First-principles data

silicon diselenide (SiSe$_2$) (space group P2$_1$/c), Pb$_\text{Si}$ (site 2 of 2), 1-in-8 replacement / rVV10 / substitutional energy 1.25 eV